Calculated properties

1. cubic B1 N1 (space group F-43m), Co substitutional on B, with the pure elements as reservoirs: rev-vdW-DF2 with HSE06 band edges (remark: not checked against measurements) defect formation enthalpy with the Fermi energy at midgap 7.26 eV, preferred defect charge q with the electron chemical potential at mid-gap -1 e
2. SiHN(CH3)2 on Ni/Si-terminated NiSi(111): optB88-vdW//rev-vdW-DF2 (remark: the same calculation in rev-vdW-DF2 missed its lab check) formation energy relative to CH4(g), NH3(g), SiH4(g) and H2(g) 0.10 eV
3. nitrogen vacancy (V_N) in the vicinity of the Si3N4/Si(001) interface, 0.1 Å into the Si from interface 1, at a site bonded to 3 Si: HISS (remark: one site in one model; the same calculation in HSE06 missed its lab check) +1/0 trap level above the silicon valence band edge 0.54 eV, 0/-1 trap level above the silicon valence band edge 1.17 eV
4. aqueous [Ga(C3H6NO2)(H2O)4]²⁺, octahedral, singlet, ligand bound by 1 amine N and 1 carboxyl O; ligand, in any protonation state: L-alaninate: B3LYP-D4/C-PCM with no outer waters Ga–O(carboxyl) distance 1.932 Å, Ga–N(amine) distance 2.025 Å, shortest Ga–OH2 bond length 2.015 Å, largest Ga–Ow bond distance 2.047 Å
5. Si–O bond cleavage in SiH(OSiH3)2–OSiH3 (HSQ cluster model) by OH⁻ in aqueous solution, 3 further explicit waters, etchant at 1 mol/L, associative path: PBE0-D3(BJ)/SMD//B3LYP-D4 (remark: this method missed its lab check; the change with temperature is unreliable) base-10 logarithm of the per-bond Eyring rate in s⁻¹ at 80 °C and an etchant concentration of 1 mol L⁻¹ 4.7
6. NH2/NH-terminated β-Si3N4(0001) (6.0 NH2/nm², 6.0 NH/nm²), etch step (*N)2(*NH)Si(OH) + HF(g) → (*N)2SiF(OH)···*NH2 (HF adding across the Si-N back bond (to *NH)), 1.50 nm² cell: transition-state theory on HSE06-D3(BJ)//r2SCAN+rVV10 with a ωB97M-V cluster correction (remark: r2SCAN+rVV10 missed its lab check on barriers; a higher saddle may lie on the way) common logarithm of the rate in s⁻¹ per empty site for crossing the barrier from the gas at 1 Torr and 250 °C -5.1, common logarithm of the rate in s⁻¹ per empty site for crossing the barrier from the gas at 1 Torr and 600 °C -2.1, log10(k/s⁻¹) for barrier crossing from the adsorbed state at 25 °C -11.4, log10(k/s⁻¹) for barrier crossing from the adsorbed state at 250 °C -1.3, log10(k/s⁻¹) for barrier crossing from the adsorbed state at 600 °C 4.0
7. MoSi2 (space group I4/mmm), free-standing 1.65 nm diameter [100] nanowire, 51 atoms per repeat, as Mo17Si34: RPBE on rescaled r2SCAN geometries (remark: functionals differ widely on its moments; its moments gain little, and may vanish with more k-points) maximum atomic magnetic moment 0.00 μ_B
8. single Ru vacancy on Si-terminated RuSi(210) (CsCl type), ideal cut, lowest-energy termination: r²SCAN (remark: not checked against measurements; this ideal face wouldn't be stable in equilibrium) Vineyard frequency prefactor, hop along [001] 61 THz, absolute value of the imaginary vibrational frequency at the transition state, along [001] 1.8 THz
9. B2 RuGa: HSE (remark: not checked against measurements; this method has a lower state, which isn't used) resistivity–mean free path product, constant-λ approximation 6.19 ×10⁻¹⁶ Ω m²
10. underdense amorphous InGaZnO4 of density 4.75 g/cm³, In atom (neighbours O at 2.05, 2.15, 2.15, 2.17 and 2.18 Å; nearest metal Ga at 3.07 Å; 3.03 Å from the defect) at an O vacancy holding one H (charge 0; as H on metal; the missing O was bonded to 2 In, 1 Ga and 1 Zn; nearest metals Zn at 2.0 Å, Ga at 2.2 Å, In at 2.6 Å, In at 2.9 Å and Ga at 3.2 Å): LAK on r2SCAN geometries (remark: not checked against measurements; a learned potential made the glass; the isotropic part lacks core polarization; this form is never the stable one in HSE06) ¹¹⁵In isotropic hyperfine coupling constant 48.5 MHz, principal value of A(¹¹⁵In) with the smallest magnitude 47.7 MHz, principal value of A(¹¹⁵In) with the second-largest magnitude 48.0 MHz, principal value of A(¹¹⁵In) with the largest magnitude 49.9 MHz
11. HfO2 in the tetragonal P42/nmc structure with Sc replacing 6.25% of the cations, charge-balanced by vacancies on 1.56% of the O sites, clamped to the polar phase's (111) plane at -3% biaxial strain, in its own lowest orientation, one quasi-random Hf30Sc2O63 cell: r2SCAN+rVV10 (remark: the tetragonal cell is distorted, and is tetragonal only on average) volume per cation site 33.78 Å³, half the trace of the in-plane stress tensor (tensile positive) 1.9 GPa
12. t-HfO2 (101) slab in vacuum (P42/nmc, 5 cation layers), indexed on a 3.6 × 3.6 × 5.2 Å cell, with 3 H2O taken up on each face per 45 Å² cell: PBEsol on r2SCAN+rVV10 geometries (remark: not checked against measurements) bulk energy of the parent phase with respect to monoclinic P21/c bulk 134.8 meV per cation